{"formula": "rock-salt tantalum carbide(0 0 1) surface", "sg": "Fm-3m, #225", "case": "11.1 Å film", "xc": "DFT-PBEsol", "density of states within about 0.2 eV of the Fermi level [states/eV per atom]": 0.341}
{"formula": "η2-AlCu(1 0 0) surface", "sg": "C2/m, #12", "case": "10.9 Å film", "xc": "DFT-r2SCAN", "density of states within about 0.2 eV of the Fermi level [states/eV per atom]": 0.291}
{"formula": "TiZr", "case": "(100) film, about 8 Å thick ({11-20} on the underlying hexagonal axes), with V for the outermost Ti", "xc": "DFT-PBEsol", "density of states within about 0.2 eV of the Fermi level [states/eV per atom]": 1.220, "spin polarisation near the Fermi level [%]": -1.30, "largest spin moment on one atom [μB]": 1.713}
{"formula": "strontium disilicide(11-20) surface", "sg": "R-3m, #166", "case": "9.7 Å film", "xc": "DFT-PBEsol", "density of states within about 0.2 eV of the Fermi level [states/eV per atom]": 0.496}
{"formula": "RhPt", "sg": "P4/mmm, #123", "xc": "DFT-PBE", "density of states within about 0.2 eV of the Fermi level [states/eV per atom]": 1.718}
{"formula": "VPt2Se6", "sg": "C2/m", "xc": "PBE+D3(BJ)", "density of states within about 0.2 eV of the Fermi level [states/eV per atom]": 0.464, "spin polarisation near the Fermi level [%]": 65.82, "largest spin moment on one atom [μB]": 1.416}
{"formula": "Ni2SbTe2", "sg": "P63/mmc", "case": "sheet, 1 layer", "xc": "DFT (LDA)", "density of states within about 0.2 eV of the Fermi level [states/eV per atom]": 0.468}
{"formula": "Hf₂TiN₃", "sg": "Immm, #71", "xc": "r²SCAN+rVV10", "density of states within about 0.2 eV of the Fermi level [states/eV per atom]": 0.376}
{"formula": "NbSTe", "sg": "R3m", "case": "sheet, 2 layers", "xc": "DFT (LDA)", "density of states within about 0.2 eV of the Fermi level [states/eV per atom]": 0.868}
{"formula": "omega-Zr", "sg": "P6/mmm", "case": "(0001) surface, 8.3 Å film", "xc": "DFT-PBE", "density of states within about 0.2 eV of the Fermi level [states/eV per atom]": 1.351}
{"formula": "ScNbGa2", "case": "(110) film, about 8 Å thick, with Ta for the outermost Nb", "xc": "DFT-r2SCAN", "density of states within about 0.2 eV of the Fermi level [states/eV per atom]": 0.613}
{"formula": "hcp lead(0001) surface", "sg": "P6₃/mmc, #194", "case": "8.7 Å film", "xc": "optB88-vdW", "density of states within about 0.2 eV of the Fermi level [states/eV per atom]": 0.902}
{"formula": "ZrTi₂N₃", "sg": "Immm, #71", "xc": "DFT-PBEsol", "density of states within about 0.2 eV of the Fermi level [states/eV per atom]": 0.408}
{"formula": "TaNb2C3", "sg": "Immm", "case": "(010) surface, 8.9 Å film", "xc": "rev-vdW-DF2", "density of states within about 0.2 eV of the Fermi level [states/eV per atom]": 0.373}
{"formula": "Ni₂AlAs", "sg": "Pmn2₁, #31", "xc": "DFT-PBEsol", "density of states within about 0.2 eV of the Fermi level [states/eV per atom]": 0.317}
{"formula": "W₃Ge₂Si₄(0 1 0) surface", "sg": "C2/m, #12", "case": "4.6 Å film", "xc": "DFT (LDA)", "density of states within about 0.2 eV of the Fermi level [states/eV per atom]": 0.611}